Calculated properties

Calculations on an O vacancy in amorphous In2O3 (in cells of 150 atoms) (E$_{F}$ − E$_{CBM}$ = 0, Δμ = 0 with respect to ½O$_{2}$) with hybrid DFT (HSE06) (remark: a learned potential made the glass; not checked against measurements; some of its traps are shallow in r2SCAN, and may ionise in a larger cell) yield a σ(E$_{f}$) over sites, q = 0 of 0.45 eV.

With DD-PBE0, we obtain for an O vacancy holding one H in amorphous In-Mg oxide (In:Mg = 5:1) (Fermi level at the conduction band minimum, against ½O2 and ½H2) (remark: a learned potential made the glass; not checked against measurements; only 6 of 12 sites gave a value; some of its traps are shallow in r2SCAN, and may ionise in a larger cell) a σ(E$_{f}$) over sites, q = -1 of 0.82 eV.

With hybrid DFT (HSE06), we obtain for an O vacancy in amorphous In-Sn oxide (In:Sn = 9:1) (Fermi level at the conduction band minimum, against ½O2) (remark: a learned potential made the glass; not checked against measurements) a σ(E$_{f}$) over sites, q = +2 of 0.64 eV.

With HISS, we obtain for interstitial O in amorphous Ga-Zn oxide (Ga:Zn = 1:1) (Fermi level at the conduction band minimum, against ½O2) (remark: a learned potential made the glass; not checked against measurements, and a related check on crystals missed) a σ(E$_{f}$) over sites, q = 0 of 0.22 eV and a σ(E$_{f}$) over sites, q = -2 of 0.49 eV.